Relaxed structures from a DFT study of SiO adsorbed on Si-terminated Mo3Si(110) precovered with 17.7 Si per nm²

They can include metastable forms and reference structures, such as a clean host or a free molecule. Learned potentials proposed many of the starting structures, and made any amorphous part.

A slab (Mo48OSi49), relaxed in rev-vdW-DF2 with the first 32 atoms held:
98
Lattice="11.9807 0 0 -3.9936 11.2955 0 0 0 25" pbc="T T F"
Si 5.99 0 6
Si 9.984 1.412 6
Si 1.997 2.824 6
Si 5.99 4.236 6
Si -1.997 5.648 6
Si 1.997 7.06 6
Si 5.99 8.472 6
Si -1.997 9.884 6
Mo 0.499 0.706 6.865
Mo 3.494 0.706 6.865
Mo -0.499 3.53 6.865
Mo 8.486 3.53 6.865
Mo 4.493 6.354 6.865
Mo 7.488 6.354 6.865
Mo 0.499 9.178 6.865
Mo 3.494 9.178 6.865
Mo 7.987 0.706 7.729
Mo 5.99 2.118 7.729
Mo 3.994 3.53 7.729
Mo 1.997 4.942 7.729
Mo 0 6.354 7.729
Mo -1.997 7.766 7.729
Mo 7.987 9.178 7.729
Mo 5.99 10.589 7.729
Mo 1.498 2.118 8.594
Mo 10.483 2.118 8.594
Mo 6.489 4.942 8.594
Mo 9.485 4.942 8.594
Mo 2.496 7.766 8.594
Mo 5.491 7.766 8.594
Mo -1.498 10.589 8.594
Mo 1.498 10.589 8.594
Si -0.004 4.226 9.416
Si 0.011 0.005 9.466
Si 3.975 1.382 9.473
Si 7.977 2.832 9.458
Si 3.999 5.652 9.464
Si 7.982 7.046 9.458
Si 0.003 8.481 9.453
Si 3.973 9.846 9.466
Mo 6.515 0.746 10.308
Mo 9.446 0.653 10.278
Mo 5.467 3.47 10.285
Mo 2.538 3.557 10.302
Mo 1.48 6.306 10.284
Mo -1.477 6.416 10.313
Mo -2.54 9.148 10.304
Mo 6.535 9.223 10.306
Mo -0.004 2.103 11.143
Mo 9.979 3.504 11.085
Mo 6.002 6.332 11.134
Mo 1.976 0.69 11.236
Mo 7.998 4.926 11.202
Mo 3.992 7.71 11.224
Mo 1.97 9.119 11.196
Mo -0.005 10.564 11.212
Mo 0.41 4.797 12.012
Mo 4.431 10.499 12.09
Mo 4.413 2.038 12.163
Mo 3.569 5.002 12.216
Mo 8.427 7.736 12.171
Mo -0.449 7.758 12.181
Mo 7.572 2.189 12.252
Mo 7.512 10.695 12.315
Si 9.927 1.339 12.687
Si 2.006 2.958 12.736
Si 5.912 4.128 12.689
Si -1.972 5.682 12.685
Si 6.045 8.572 12.711
Si -1.977 9.733 12.735
Si 6.055 0.108 12.756
Si 1.845 6.827 12.761
Si 7.182 6.078 13.514
Si 3.205 8.916 13.489
Si 0.752 9.537 13.54
Si 3.273 0.433 13.582
Si -0.832 3.258 13.579
Si 4.835 6.66 13.593
Si 0.591 1.168 13.655
Si 8.831 3.746 13.75
Si 8.026 0.634 14.338
Si 5.882 10.467 14.384
Si 5.824 2.207 14.479
Si 3.688 3.41 14.463
Si 8.382 9.615 14.499
Si 0.583 4.838 14.705
Si 2.82 5.748 14.736
Si -1.026 6.644 14.675
Si 8.642 7.315 14.996
Si 6.881 4.285 15.14
Si 5.603 8.224 15.335
Si 1.943 11.222 15.342
Si 1.491 2.604 15.416
Si -1.511 10.452 15.411
Si 0.104 8.544 15.544
Si 3.132 8.009 15.677
O 6.579 5.236 16.468
Si 7.067 6.857 16.814

A slab (Mo48OSi49), relaxed in rev-vdW-DF2 with the first 32 atoms held:
98
Lattice="11.9807 0 0 -3.9936 11.2955 0 0 0 25" pbc="T T F"
Si 5.99 0 6
Si 9.984 1.412 6
Si 1.997 2.824 6
Si 5.99 4.236 6
Si -1.997 5.648 6
Si 1.997 7.06 6
Si 5.99 8.472 6
Si -1.997 9.884 6
Mo 0.499 0.706 6.865
Mo 3.494 0.706 6.865
Mo -0.499 3.53 6.865
Mo 8.486 3.53 6.865
Mo 4.493 6.354 6.865
Mo 7.488 6.354 6.865
Mo 0.499 9.178 6.865
Mo 3.494 9.178 6.865
Mo 7.987 0.706 7.729
Mo 5.99 2.118 7.729
Mo 3.994 3.53 7.729
Mo 1.997 4.942 7.729
Mo 0 6.354 7.729
Mo -1.997 7.766 7.729
Mo 7.987 9.178 7.729
Mo 5.99 10.589 7.729
Mo 1.498 2.118 8.594
Mo 10.483 2.118 8.594
Mo 6.489 4.942 8.594
Mo 9.485 4.942 8.594
Mo 2.496 7.766 8.594
Mo 5.491 7.766 8.594
Mo -1.498 10.589 8.594
Mo 1.498 10.589 8.594
Si 0 4.238 9.447
Si 0.012 8.485 9.449
Si 0.002 0.01 9.471
Si 3.975 1.399 9.459
Si 8.001 2.838 9.459
Si 4.008 5.66 9.458
Si 7.972 7.038 9.453
Si 3.982 9.858 9.464
Mo 9.462 0.659 10.301
Mo 6.53 0.751 10.287
Mo 5.47 3.47 10.287
Mo 2.542 3.587 10.295
Mo 1.471 6.298 10.301
Mo -1.462 6.402 10.293
Mo -2.543 9.153 10.294
Mo 6.515 9.211 10.315
Mo 0.016 2.16 11.143
Mo -0.016 10.588 11.143
Mo 1.98 0.689 11.208
Mo 10.008 3.543 11.17
Mo 7.993 4.916 11.187
Mo 5.991 6.333 11.2
Mo 3.987 7.731 11.2
Mo 1.98 9.168 11.204
Mo 8.405 7.669 12.073
Mo -0.506 7.835 12.101
Mo 4.455 10.442 12.124
Mo 4.424 2.047 12.159
Mo 7.582 2.125 12.215
Mo 0.49 4.864 12.205
Mo 3.557 5.036 12.194
Mo 7.541 10.722 12.212
Si 6.066 0.073 12.688
Si 9.937 1.318 12.716
Si 2.057 2.894 12.699
Si 5.935 4.119 12.717
Si -1.893 5.731 12.696
Si 1.841 7.047 12.69
Si -2.102 9.718 12.749
Si 6.117 8.547 12.766
Si 0.593 9.624 13.519
Si 3.278 0.392 13.598
Si 0.431 1.292 13.604
Si -0.969 3.298 13.648
Si 7.32 5.922 13.602
Si 4.842 6.625 13.648
Si 3.269 8.869 13.58
Si 8.629 3.817 13.708
Si 8.077 0.535 14.357
Si 5.955 2.111 14.356
Si 3.912 3.565 14.371
Si 2.203 5.404 14.367
Si 5.985 10.414 14.41
Si 8.229 7.899 14.716
Si -3.445 10.301 14.698
Si -1.653 6.762 14.777
Si 1.713 2.733 15.18
Si 0.125 4.67 15.233
Si 1.905 11.151 15.222
Si 6.067 4.371 15.319
Si 0.193 8.13 15.318
Si 5.86 8.09 15.371
Si 2.533 7.53 15.46
Si 2.188 0.47 15.735
O -0.286 9.147 16.551
Si 0.124 10.724 17.021

A slab (Mo48OSi49), relaxed in rev-vdW-DF2 with the first 32 atoms held:
98
Lattice="11.9807 0 0 -3.9936 11.2955 0 0 0 25" pbc="T T F"
Si 5.99 0 6
Si 9.984 1.412 6
Si 1.997 2.824 6
Si 5.99 4.236 6
Si -1.997 5.648 6
Si 1.997 7.06 6
Si 5.99 8.472 6
Si -1.997 9.884 6
Mo 0.499 0.706 6.865
Mo 3.494 0.706 6.865
Mo -0.499 3.53 6.865
Mo 8.486 3.53 6.865
Mo 4.493 6.354 6.865
Mo 7.488 6.354 6.865
Mo 0.499 9.178 6.865
Mo 3.494 9.178 6.865
Mo 7.987 0.706 7.729
Mo 5.99 2.118 7.729
Mo 3.994 3.53 7.729
Mo 1.997 4.942 7.729
Mo 0 6.354 7.729
Mo -1.997 7.766 7.729
Mo 7.987 9.178 7.729
Mo 5.99 10.589 7.729
Mo 1.498 2.118 8.594
Mo 10.483 2.118 8.594
Mo 6.489 4.942 8.594
Mo 9.485 4.942 8.594
Mo 2.496 7.766 8.594
Mo 5.491 7.766 8.594
Mo -1.498 10.589 8.594
Mo 1.498 10.589 8.594
Si 0.013 0.012 9.444
Si 7.999 2.848 9.443
Si 0.025 8.503 9.438
Si 3.981 1.417 9.455
Si 0.002 4.226 9.453
Si 4.015 5.654 9.478
Si 7.968 7.05 9.484
Si 3.994 9.876 9.46
Mo 9.455 0.663 10.294
Mo 6.538 0.763 10.276
Mo 5.453 3.476 10.309
Mo 2.525 3.575 10.315
Mo 1.484 6.293 10.287
Mo -1.454 6.409 10.258
Mo -2.536 9.127 10.29
Mo 6.496 9.213 10.289
Mo 1.993 0.694 11.196
Mo 0.019 2.132 11.163
Mo 10.025 3.554 11.159
Mo 8.026 4.951 11.202
Mo 3.987 7.762 11.202
Mo 2.03 9.229 11.175
Mo 0.023 10.653 11.17
Mo 5.995 6.342 11.273
Mo -0.41 7.921 12.004
Mo 7.577 2.253 12.082
Mo 7.583 10.664 12.059
Mo 4.38 2.031 12.218
Mo 0.515 4.863 12.189
Mo 3.548 5.005 12.195
Mo 8.413 7.707 12.209
Mo 4.42 10.52 12.245
Si 6.164 0.197 12.712
Si 9.899 1.212 12.727
Si 5.885 4.068 12.743
Si -1.8 5.878 12.677
Si 1.83 7.036 12.688
Si 6.099 8.617 12.716
Si -2.049 9.726 12.714
Si 2.005 2.876 12.782
Si -0.901 3.123 13.525
Si 0.691 9.655 13.468
Si 0.415 1.056 13.623
Si 8.821 3.931 13.59
Si 7.252 5.889 13.567
Si 3.327 8.724 13.645
Si 3.081 0.341 13.661
Si 4.685 6.666 13.651
Si 2.252 5.391 14.421
Si 8.083 9.574 14.397
Si 3.933 3.54 14.476
Si 5.139 1.353 14.636
Si 7.381 2.343 14.684
Si -0.413 7.905 14.674
Si 4.096 10.96 14.778
Si -1.653 5.902 15.025
Si 5.71 9.234 15.022
Si 0.268 4.347 15.111
Si 8.343 7.31 15.075
Si 1.762 2.32 15.283
Si 6.126 4.326 15.296
Si -1.631 10.002 15.328
Si 1.968 7.641 15.399
O 8.292 1.194 15.512
Si 1.838 10.386 15.495
Si 5.992 6.758 15.714

A slab (Mo48OSi49), relaxed in rev-vdW-DF2 with the first 32 atoms held:
98
Lattice="11.9807 0 0 -3.9936 11.2955 0 0 0 25" pbc="T T F"
Si 5.99 0 6
Si 9.984 1.412 6
Si 1.997 2.824 6
Si 5.99 4.236 6
Si -1.997 5.648 6
Si 1.997 7.06 6
Si 5.99 8.472 6
Si -1.997 9.884 6
Mo 0.499 0.706 6.865
Mo 3.494 0.706 6.865
Mo -0.499 3.53 6.865
Mo 8.486 3.53 6.865
Mo 4.493 6.354 6.865
Mo 7.488 6.354 6.865
Mo 0.499 9.178 6.865
Mo 3.494 9.178 6.865
Mo 7.987 0.706 7.729
Mo 5.99 2.118 7.729
Mo 3.994 3.53 7.729
Mo 1.997 4.942 7.729
Mo 0 6.354 7.729
Mo -1.997 7.766 7.729
Mo 7.987 9.178 7.729
Mo 5.99 10.589 7.729
Mo 1.498 2.118 8.594
Mo 10.483 2.118 8.594
Mo 6.489 4.942 8.594
Mo 9.485 4.942 8.594
Mo 2.496 7.766 8.594
Mo 5.491 7.766 8.594
Mo -1.498 10.589 8.594
Mo 1.498 10.589 8.594
Si 0 0.005 9.465
Si 3.972 1.395 9.454
Si 8.006 2.844 9.453
Si -0.002 4.239 9.452
Si 4.007 5.659 9.457
Si 7.974 7.033 9.458
Si 0.015 8.484 9.462
Si 3.978 9.856 9.462
Mo 9.451 0.66 10.299
Mo 6.539 0.766 10.262
Mo 5.471 3.47 10.28
Mo 2.537 3.588 10.297
Mo 1.474 6.302 10.314
Mo -1.448 6.401 10.301
Mo -2.538 9.146 10.29
Mo 6.51 9.209 10.313
Mo 0.017 2.15 11.138
Mo 1.976 0.685 11.197
Mo 10.003 3.535 11.175
Mo 7.989 4.906 11.186
Mo 5.984 6.329 11.201
Mo 3.982 7.728 11.203
Mo 1.985 9.167 11.212
Mo -0.015 10.586 11.161
Mo 4.409 2.068 12.141
Mo 8.408 7.66 12.061
Mo 4.465 10.429 12.132
Mo 0.492 4.859 12.217
Mo 3.547 5.036 12.197
Mo -0.5 7.838 12.155
Mo 7.541 10.705 12.199
Mo 7.585 2.122 12.251
Si 6.073 0.107 12.602
Si 9.954 1.307 12.702
Si 2.048 2.881 12.702
Si 5.922 4.126 12.709
Si -1.895 5.727 12.691
Si 1.846 7.053 12.731
Si -2.112 9.718 12.742
Si 6.111 8.521 12.759
Si 0.652 9.632 13.547
Si 3.314 0.391 13.562
Si 0.431 1.268 13.593
Si -0.975 3.292 13.64
Si 7.311 5.922 13.59
Si 3.225 8.915 13.62
Si 8.624 3.83 13.725
Si 4.829 6.607 13.667
Si 5.912 2.157 14.339
Si 8.189 0.56 14.377
Si 3.874 3.568 14.394
Si 2.155 5.362 14.369
Si 5.999 10.365 14.407
Si 8.228 7.853 14.729
Si -3.491 10.252 14.679
Si -1.645 6.735 14.799
Si 2.024 11.217 15.118
Si 1.705 2.626 15.225
Si 6.04 4.42 15.312
Si 0.092 4.645 15.251
Si 0.054 8.235 15.332
Si 2.402 7.514 15.42
Si 5.855 8.061 15.378
Si 2.236 0.28 15.688
O 1.353 10.772 16.56
Si -0.155 10.088 17.005

A slab (Mo48OSi49), relaxed in rev-vdW-DF2 with the first 32 atoms held:
98
Lattice="11.9807 0 0 -3.9936 11.2955 0 0 0 25" pbc="T T F"
Si 5.99 0 6
Si 9.984 1.412 6
Si 1.997 2.824 6
Si 5.99 4.236 6
Si -1.997 5.648 6
Si 1.997 7.06 6
Si 5.99 8.472 6
Si -1.997 9.884 6
Mo 0.499 0.706 6.865
Mo 3.494 0.706 6.865
Mo -0.499 3.53 6.865
Mo 8.486 3.53 6.865
Mo 4.493 6.354 6.865
Mo 7.488 6.354 6.865
Mo 0.499 9.178 6.865
Mo 3.494 9.178 6.865
Mo 7.987 0.706 7.729
Mo 5.99 2.118 7.729
Mo 3.994 3.53 7.729
Mo 1.997 4.942 7.729
Mo 0 6.354 7.729
Mo -1.997 7.766 7.729
Mo 7.987 9.178 7.729
Mo 5.99 10.589 7.729
Mo 1.498 2.118 8.594
Mo 10.483 2.118 8.594
Mo 6.489 4.942 8.594
Mo 9.485 4.942 8.594
Mo 2.496 7.766 8.594
Mo 5.491 7.766 8.594
Mo -1.498 10.589 8.594
Mo 1.498 10.589 8.594
Si 3.97 1.396 9.448
Si 0.011 0.011 9.463
Si 8.011 2.849 9.461
Si -0.008 4.23 9.457
Si 4.007 5.662 9.458
Si 7.974 7.043 9.469
Si 0.007 8.497 9.461
Si 3.99 9.861 9.456
Mo 9.459 0.648 10.297
Mo 6.541 0.755 10.271
Mo 5.468 3.479 10.268
Mo 2.521 3.583 10.3
Mo 1.466 6.302 10.299
Mo -1.458 6.419 10.287
Mo -2.56 9.132 10.289
Mo 6.517 9.217 10.309
Mo 1.981 0.7 11.227
Mo 0.006 2.136 11.175
Mo 10.014 3.561 11.188
Mo 8.008 4.962 11.217
Mo 6 6.351 11.215
Mo 3.984 7.744 11.196
Mo 2.008 9.19 11.161
Mo 0.025 10.626 11.175
Mo 4.437 2.074 12.127
Mo 7.587 2.173 12.149
Mo -0.432 7.878 12.108
Mo 0.492 4.87 12.223
Mo 3.532 5.027 12.154
Mo 8.415 7.733 12.22
Mo 4.434 10.469 12.17
Mo 7.532 10.664 12.219
Si -2.012 9.775 12.637
Si 6.095 0.154 12.703
Si 9.946 1.286 12.703
Si 2.05 2.897 12.732
Si 5.909 4.111 12.679
Si -1.888 5.794 12.658
Si 1.873 7.039 12.679
Si 6.043 8.513 12.738
Si 0.781 9.631 13.502
Si 3.267 0.419 13.573
Si 0.529 1.123 13.639
Si -0.889 3.175 13.602
Si 7.254 5.848 13.595
Si 4.793 6.57 13.628
Si 3.254 8.86 13.62
Si 8.713 3.788 13.669
Si 6.034 2.176 14.302
Si 8.15 0.725 14.378
Si 3.921 3.638 14.354
Si 2.199 5.416 14.4
Si 8.249 9.525 14.385
Si 5.883 10.379 14.398
Si -1.674 6.236 14.94
Si -0.124 7.975 14.9
Si 1.77 2.544 15.233
Si 0.174 4.518 15.201
Si 8.075 7.338 15.169
Si -1.518 9.862 15.236
Si 6.053 4.379 15.337
Si 1.956 11.174 15.26
Si 5.617 8.081 15.363
Si 2.268 7.633 15.482
Si 3.584 0.94 15.976
O -1.26 10.862 16.543

A slab (Mo48Si48), relaxed in rev-vdW-DF2 with the first 32 atoms held:
96
Lattice="11.9807 0 0 -3.9936 11.2955 0 0 0 25" pbc="T T F"
Si 5.99 0 6
Si 9.984 1.412 6
Si 1.997 2.824 6
Si 5.99 4.236 6
Si -1.997 5.648 6
Si 1.997 7.06 6
Si 5.99 8.472 6
Si -1.997 9.884 6
Mo 0.499 0.706 6.865
Mo 3.494 0.706 6.865
Mo -0.499 3.53 6.865
Mo 8.486 3.53 6.865
Mo 4.493 6.354 6.865
Mo 7.488 6.354 6.865
Mo 0.499 9.178 6.865
Mo 3.494 9.178 6.865
Mo 7.987 0.706 7.729
Mo 5.99 2.118 7.729
Mo 3.994 3.53 7.729
Mo 1.997 4.942 7.729
Mo 0 6.354 7.729
Mo -1.997 7.766 7.729
Mo 7.987 9.178 7.729
Mo 5.99 10.589 7.729
Mo 1.498 2.118 8.594
Mo 10.483 2.118 8.594
Mo 6.489 4.942 8.594
Mo 9.485 4.942 8.594
Mo 2.496 7.766 8.594
Mo 5.491 7.766 8.594
Mo -1.498 10.589 8.594
Mo 1.498 10.589 8.594
Si 0.001 4.24 9.447
Si 7.977 7.038 9.449
Si 0.01 0.007 9.467
Si 3.973 1.393 9.469
Si 7.996 2.833 9.456
Si 4.007 5.658 9.451
Si 0.009 8.487 9.461
Si 3.979 9.858 9.457
Mo 6.522 0.739 10.295
Mo 9.464 0.658 10.291
Mo 5.463 3.47 10.288
Mo 2.534 3.585 10.294
Mo 1.474 6.315 10.308
Mo -1.454 6.411 10.301
Mo -2.53 9.148 10.299
Mo 6.521 9.207 10.302
Mo 0.011 2.145 11.131
Mo 1.984 0.692 11.224
Mo 10.008 3.54 11.161
Mo 7.989 4.919 11.173
Mo 5.989 6.331 11.196
Mo 3.987 7.732 11.184
Mo 1.978 9.164 11.198
Mo -0.01 10.579 11.184
Mo 8.402 7.661 12.062
Mo 4.448 10.445 12.098
Mo 4.427 2.043 12.16
Mo 7.591 2.141 12.166
Mo 0.482 4.874 12.179
Mo 3.558 5.032 12.171
Mo -0.498 7.847 12.181
Mo 7.521 10.72 12.182
Si 6.076 0.064 12.735
Si 9.936 1.315 12.718
Si 2.042 2.911 12.701
Si 5.936 4.109 12.718
Si -1.907 5.709 12.671
Si 1.837 7.066 12.721
Si 6.109 8.54 12.752
Si -2.115 9.732 12.754
Si 3.26 0.435 13.642
Si 0.532 1.223 13.623
Si -0.895 3.25 13.628
Si 7.32 5.894 13.601
Si 4.821 6.624 13.633
Si 3.261 8.891 13.574
Si 0.573 9.687 13.616
Si 8.671 3.797 13.681
Si 8.074 0.574 14.318
Si 5.979 2.091 14.341
Si 2.197 5.366 14.341
Si 3.91 3.542 14.37
Si 5.961 10.425 14.372
Si -1.644 6.86 14.687
Si 8.184 7.857 14.722
Si -3.509 10.267 14.669
Si 1.679 2.776 15.195
Si 0.069 4.773 15.152
Si 6.053 4.354 15.313
Si 0.11 8.231 15.349
Si 1.973 11.148 15.33
Si 2.458 7.526 15.392
Si 5.808 8.095 15.354
Si 2.123 0.435 15.768
